KCaCl3 (Pnma): calculated and measured properties

Formation energy
- experiment: -1244.3 kJ/mol, or -2.5793 eV/atom (formation enthalpy, orthorhombic, 298 K)
- calculated, r2SCAN+rVV10: -2.63 eV/atom
- calculated, DFT-r2SCAN: -2.572 eV/atom

Density
- experiment: 2.155 g/cm³ (chlorocalcite, X-ray cell)
- experiment: 2.16 g/cm³ (chlorocalcite (orthorhombic))
- calculated, r2SCAN+rVV10: 2.21 g/cm³
- calculated, DFT-r2SCAN: 2.16 g/cm³